First-principles data

When Pb$_{2}$Ru$_{2}$N$_{3}$F$_{3}$ (Fmm2, no. 42) is calculated with AM05 (remark: doubtful: it includes the strain energy of another functional's geometry), the E$_{form}$ is -0.46 eV per atom.